r2SCAN+rVV10 gives the single-layer α-In2Se3 (tetrahedral In down)/IrTe2 interface a change of vacuum level on adding the sheet of 1.19 eV.
r2SCAN+rVV10 gives the single-layer SnSe/Cd(10-10) interface a change of vacuum level on adding the sheet of -0.0453 eV.
r2SCAN+rVV10 predicts that the single-layer PdSe2/Zn(10-10) interface has a change of vacuum level on adding the sheet of 0.215 eV.
r2SCAN+rVV10 predicts that monolayer WS2 on Zn(10-10) has a change of vacuum level on adding the sheet of 0.125 eV.